First-principles data

Calculations on rhombohedral indium triphosphide (InP$_3$) (space group R$\bar{3}$m) (r2SCAN-relaxed structure) with DFT-HSE06 yield a resistivity–mean free path product for transport along a, constant-λ approximation of 135 ×10⁻¹⁶ Ω m², a ρλ along the c axis at constant λ of 117 ×10⁻¹⁶ Ω m² and a constant-mean-free-path ρλ (harmonic mean over the three principal axes) of 128 ×10⁻¹⁶ Ω m². With LAK, we obtain for cubic Lu$_3$SnC (space group Pm$\bar{3}$m) (r2SCAN-relaxed structure) a ρλ at constant λ of 21.2 ×10⁻¹⁶ Ω m². Calculations on Au2ScAl (space group Fm-3m) (r2SCAN structure) with DFT-r2SCAN yield a ρλ at constant λ of 10.4 ×10⁻¹⁶ Ω m². Calculations on CaCu5-type YCu5 (space group P6/mmm) (r2SCAN structure) with DFT-HSE06 yield a resistivity–mean free path product for transport along a, constant-λ approximation of 13.4 ×10⁻¹⁶ Ω m², a ρλ along the c axis at constant λ of 6.28 ×10⁻¹⁶ Ω m² and a constant-mean-free-path ρλ (harmonic mean over the three principal axes) of 9.71 ×10⁻¹⁶ Ω m². Calculations on hcp Cd (space group P63/mmc) (r2SCAN structure) with DFT-r2SCAN yield a resistivity–mean free path product for transport along a, constant-λ approximation of 12.3 ×10⁻¹⁶ Ω m², a ρλ along the c axis at constant λ of 12.5 ×10⁻¹⁶ Ω m² and a constant-mean-free-path ρλ (harmonic mean over the three principal axes) of 12.4 ×10⁻¹⁶ Ω m². Calculations on monoclinic La$_4$C$_5$Cl$_2$ (space group C2/m) (r²SCAN geometry, b < c < a setting) with r2SCAN+SOC yield a constant-mean-free-path ρλ (harmonic mean over the three principal axes) of 29.1 ×10⁻¹⁶ Ω m². With DFT-r2SCAN, we obtain for L21 Ru$_2$NbAl (r2SCAN-relaxed structure) (remark: its Fermi surface is small, so slight doping could change this greatly; it has a gap, or nearly one, in some functional, so may be no metal) a ρλ at constant λ of 223 ×10⁻¹⁶ Ω m². With DFT-HSE06, we obtain for orthorhombic NbRuB (space group Pmma) (r²SCAN geometry, b < c < a setting) a resistivity–mean free path product for transport along a, constant-λ approximation of 27.9 ×10⁻¹⁶ Ω m², a ρλ along the b axis at constant λ of 7.73 ×10⁻¹⁶ Ω m², a ρλ along the c axis at constant λ of 42.3 ×10⁻¹⁶ Ω m² and a constant-mean-free-path ρλ (harmonic mean over the three principal axes) of 15.9 ×10⁻¹⁶ Ω m². With r2SCAN+SOC, we obtain for cubic ScPd (space group Pm$\bar{3}$m) (r2SCAN-relaxed structure) a ρλ at constant λ of 7.93 ×10⁻¹⁶ Ω m². With DFT-PBEsol, we obtain for B2 YAu (space group Pm$\bar{3}$m) (r2SCAN-relaxed structure) a ρλ at constant λ of 12.3 ×10⁻¹⁶ Ω m². With DFT-r2SCAN, we obtain for rhombohedral La$_2$CCl (space group R$\bar{3}$m) (r2SCAN-relaxed structure) a resistivity–mean free path product for transport along a, constant-λ approximation of 15.9 ×10⁻¹⁶ Ω m², a ρλ along the c axis at constant λ of 77.4 ×10⁻¹⁶ Ω m² and a constant-mean-free-path ρλ (harmonic mean over the three principal axes) of 21.6 ×10⁻¹⁶ Ω m². Calculations on TaSiAs (space group P4/nmm) (r2SCAN structure) with DFT-HSE06 yield a resistivity–mean free path product for transport along a, constant-λ approximation of 31.8 ×10⁻¹⁶ Ω m², a ρλ along the c axis at constant λ of 29.8 ×10⁻¹⁶ Ω m² and a constant-mean-free-path ρλ (harmonic mean over the three principal axes) of 31.1 ×10⁻¹⁶ Ω m². With DFT-HSE06, we obtain for L10 TiGa (space group P4/mmm) (r2SCAN structure) a resistivity–mean free path product for transport along a, constant-λ approximation of 9.12 ×10⁻¹⁶ Ω m², a ρλ along the c axis at constant λ of 13.2 ×10⁻¹⁶ Ω m² and a constant-mean-free-path ρλ (harmonic mean over the three principal axes) of 10.2 ×10⁻¹⁶ Ω m². With TASK, we obtain for Pd2Si (space group P-62m) (remark: not checked against measurements) a resistivity–mean free path product for transport along a, constant-λ approximation of 21.6 ×10⁻¹⁶ Ω m², a ρλ along the c axis at constant λ of 14.4 ×10⁻¹⁶ Ω m² and a product of bulk resistivity and electron mean free path, averaged over current directions, with constant mean free path of 18.5 ×10⁻¹⁶ Ω m². Calculations on tetragonal La$_7$Ni$_{16}$ (space group I$\bar{4}$2m) (r2SCAN-relaxed structure) with r2SCAN+SOC yield a resistivity–mean free path product for transport along a, constant-λ approximation of 34.1 ×10⁻¹⁶ Ω m², a ρλ along the c axis at constant λ of 31.1 ×10⁻¹⁶ Ω m² and a constant-mean-free-path ρλ (harmonic mean over the three principal axes) of 33.1 ×10⁻¹⁶ Ω m². With DFT-r2SCAN, we obtain for monoclinic BaTl$_4$ (space group C2/m) (r²SCAN geometry, b < c < a setting) a constant-mean-free-path ρλ (harmonic mean over the three principal axes) of 27.4 ×10⁻¹⁶ Ω m².